Calculated properties

## ZB GaAs, Cu incorporated on the Ga sublattice complexed with Si incorporated on the As sublattice, charge -1, atom: As with 1 Cu at 2.35 Å and 3 Ga at 2.43 to 2.46 Å, 2.4 Å from the defect
r2SCAN ΔSCF results
remark: such values missed their lab check; one k-point can split like atoms by about 0.3 eV
As 3d core-level shift (CLS) referenced to the ideal bulk crystal: -0.61 eV
initial-state component of the arsenic 3d XPS chemical shift, referenced to the defect-free host: -0.54 eV
ΔE_B(As 3d) due to final-state effects (vs. the pristine host): -0.07 eV

## tetragonal (P42/nmc) Hf0.5Zr0.5O2 with Sc on 6.25% of the cation sites and P on 6.25% of the cation sites, stress-free, one quasi-random Hf14Zr14Sc2P2O64 cell
r2SCAN+rVV10 results
remark: not checked against measurements; the tetragonal cell is distorted, and is tetragonal only on average
minimum pseudocubic lattice parameter: 5.059 Å
median of the three pseudocubic lattice parameters: 5.084 Å
long-axis lattice parameter of the pseudocubic cell: 5.180 Å

## the (22-43) twin boundary in WC-type TaN
PBEsol + Landauer transport results
remark: the same calculation in r2SCAN missed its lab check on pure metals' clean boundaries; sensitive to the cell, as the crystal has few channels; its magnetic state is unsure
spin-up specific resistance: 160 fΩ m²
RA_↓: 161 fΩ m²

## α-cristobalite SiO₂(101) with a single-silanol density of 4.9 nm⁻², reaction O-H* + SiI4 → O-SiI3* + HI (first ligand exchange), 1.63 nm² supercell
r2SCAN+rVV10 results
remark: so low a frequency is only rough
lower limit on ν_i of the TS imaginary mode: 33 1/cm

## gas-phase protolysis MnCp2 + CH3C(O)OH → Mn(CH3C(O)O)Cp + CpH
transition-state theory with Eckart tunneling on ωB97M-V//ωB97X-D3(BJ) results
remark: this method missed its lab check on rates; a ground state's spin is unsure
log10(k_∞/k_coll) at 100 °C: -5.3
log10(k_∞/k_coll) at 200 °C: -5.3
log10(k_∞/k_coll) at 300 °C: -5.2
log10(k_∞/k_coll) at 400 °C: -5.2

## the reaction Sc(Me-amd)2* → Sc(CH3NC(CH3)NCH2)(Me-amd)* + H* on Sc/Si-terminated ScSi(010) (axes c < a < b), Me-amd: N,N'-dimethylacetamidinate
r2SCAN+rVV10//rev-vdW-DF2 results
remark: this method puts whole depositions too far uphill
reaction energy with each species adsorbed separately: 0.01 eV

## pristine Al(111), ordered monolayer of the phosphonic acid C12H27O3P (R-PO(OH)2 → RPO3* + H2, R = dodecyl), molecules packed at 4.15 per nm², 2 to a cell
r2SCAN+rVV10 on rev-vdW-DF2 geometries results
remark: not checked against measurements; a thicker slab binds a little more weakly
average reaction energy per adsorbate (uncoated surface and gas as reference, negative = favourable): -4.26 eV

## Zn₄SeS₃ [P4̄3m, No. 215], Ta interstitial, atomically ordered alloy
DFT (r2SCAN) results
distance between Ta and its nearest neighbor S in the +5 charge state: 2.28 Å
distance between Ta and its nearest neighbor S in the +3 charge state: 2.59 Å
distance between Ta and its nearest neighbor S in the +2 charge state: 2.67 Å
distance between Ta and its nearest neighbor Zn in the +1 charge state: 2.47 Å
distance between Ta and its nearest neighbor S in the -1 charge state: 2.47 Å

## As DB with one Al, one Ga and one In back bond near the Al₂O₃/As-terminated In₀.₅Ga₀.₅As(001) interface, 1.0 Å into the In0.5Ga0.5As from interface 2, the lower As-terminated (001) face of In0.5Ga0.5As against Al2O3, total charge -1, reaction: As-H → bare As + H in a nearby bond
HISS results
remark: one path at one site in one model; the bonds that change differ from those named; not checked against measurements
energy of the initial state relative to the neutral passivated site alone and an electron at the conduction edge of In0.5Ga0.5As: 0.35 eV
energy of the transition state relative to the neutral passivated site alone and an electron at the conduction edge of In0.5Ga0.5As: 1.31 eV
energy of the final state relative to the neutral passivated site alone and an electron at the conduction edge of In0.5Ga0.5As: 0.43 eV

## hydroxylated hexagonal La2O3(0001), with 10.0 OH per nm², reaction O-ZrCl3* + H2O → O-ZrCl2(OH)* + HCl (co-reactant's ligand exchange; following O-H* + ZrCl4 → O-ZrCl3* + HCl; the grafted Zr is bonded to one O and two OH of the surface), 1.20 nm² cell
transition-state theory on r2SCAN+rVV10 results
remark: this method missed its lab check on barriers; the barrier may be largely the molecule's release from another site; the products lie above the transition state
log10 of the gas-surface reaction rate in s⁻¹ per free site at a reactant gas pressure of 1 Torr and 200 °C: 2.2
log10 of the gas-surface reaction rate in s⁻¹ per free site at a reactant gas pressure of 1 Torr and 300 °C: 2.4
log10 of the gas-surface reaction rate in s⁻¹ per free site at a reactant gas pressure of 1 Torr and 400 °C: 2.6
log10(k/s⁻¹) from the adsorbed state at 100 °C: 0.5
log10(k/s⁻¹) from the adsorbed state at 200 °C: 3.3
log10(k/s⁻¹) from the adsorbed state at 300 °C: 5.2

## Re at the CSL interface of Mo(110) with two graphene layers, one solute per 1.12 nm² of interface, 16:22 surface-cell match, rotation angle 6.2°, graphene under -0.1% and -2.6% in-plane strain
rev-vdW-DF2 results
remark: not checked against measurements; an idealized interface, with no sites tried inside the graphene
solute binding energy at the most stable site relative to a substitutional site in bulk Mo, negative if bound: -0.04 eV

## GB diffusion of Ar in the Σ5 (310)[001] symmetric tilt GB of fcc Rh
DFT-PBEsol results
remark: the same calculation in r2SCAN missed its lab check; may depend on the cell's width
minimum activation energy over directions, referenced to bulk diffusion: -0.90 eV
activation energy in the easiest direction minus the bulk value, plus the segregation energy: -2.90 eV

## clean MgO(100), ordered monolayer of the sulfonic acid C10H5F17O3S (R-SO3H → RSO3* + H*, R = 1H,1H,2H,2H-perfluorodecyl, H* on a surface anion), molecules packed at 3.79 per nm², 2 to a cell
r2SCAN+rVV10 on rev-vdW-DF2 geometries results
remark: this kind of calculation missed its lab check; such changes were mostly too negative
surface-dipole contribution to the work function change on coating (vacuum-level step, no band bending): 2.56 eV

## hydroxylated (11̄02) surface of α-Al₂O₃ at OH coverages of 4.1 nm⁻² (terminal) and 4.1 nm⁻² (bridging), band of the O-H stretch of hydrogen-bonded OH bonded to three Al (the 2nd highest in wavenumber of 3 such; one mode per cell) at the reacting site after the step O-H* + SiMe3(NMe2) → O-SiMe3* + HNMe2, cell area 1.2 nm²
DFT-PBEsol results
remark: not checked against measurements; the product may have lower forms
IR intensity per cell with the field normal to the surface: 110 km/mol

## amorphous InGaZnO4 with 6.9 OH per nm², band of the antisymmetric deformation of CH3 bonded to Si (6 modes per cell) at the reacting site after the step O-H* + SiMe3(NMe2) → O-SiMe3* + HNMe2, 1.2 nm² cell
DFT-PBEsol results
remark: not checked against measurements; one small patch, and a learned potential made the glass; the product may have lower forms
IR intensity per cell with the field normal to the surface: 4.6 km/mol

## In2O3 (Ia-3) with Br on 4.17% of the O sites (1.9×10²¹ cm⁻³), periodic array of neutral dopants, at the undoped r2SCAN lattice, no spin-orbit coupling
TASK on r2SCAN geometries results
remark: not checked against measurements
E_F − E_C (rigid-band approximation, undoped host at the same electron concentration): 1.593 eV
Fermi-level DOS of the undoped crystal in the rigid-band approximation (RBA) at the same electron density n: 2.4e+21 per eV per cm³